Simulation summary

Q: What does BEEF-vdW give for a neutral native O interstitial (O_{i}) in Pb2Zr6O (P4/mnc) (36-atom supercell, referenced to the pure elements) (remark: doubtful: it includes the strain energy of another functional's geometry)?
A: The E_form is -2.67 eV.

Task: estimate the DFT (r2SCAN) result for a neutral F interstitial defect (F_{i}) in ordered In0.6Ga0.4As0.8Sb0.2 (Cm) (30-atom supercell, referenced to the pure elements).
Answer: E_form -1.46 eV

Q: What does DFT (r2SCAN) give for a neutral native Pd interstitial (Pd_{i}) in InPd (P6/mmm) (36-atom cell, In-rich growth conditions)?
A: The E_form is 0.98 eV.

Q: What does vdW-DF3-opt1 give for a neutral Sb interstitial in Sn3Sb4 (P-43m) (28-atom cell, Sb-rich) (remark: doubtful: it includes the strain energy of another functional's geometry)?
A: The E_form is 1.04 eV.